Crystal, Case, Theory, Remark, Initial-state O 1s binding-energy shift (relative to its element's mean in the defect-free film) [eV], Initial-state O 1s binding-energy shift (relative to the same atom without the defect) [eV]
low-density non-crystalline InGaZnO4 (mass density 5.24 g/cm³), "O atom (bonded to 2 Ga and 1 Zn; 2.99 Å from the defect) at an O vacancy (charge +2; the missing O was bonded to 2 In and 2 Zn; nearest metals In at 2.0 Å, Zn at 2.2 Å, Zn at 2.3 Å, Ga at 3.4 Å and Ga at 3.8 Å)", r2SCAN, "not checked against measurements; a learned potential made the glass; includes a lasting rearrangement of the glass; without the cell's charged background, about 0.2 eV higher per unit of positive charge; with the core hole its sign may differ", -0.30, 0.32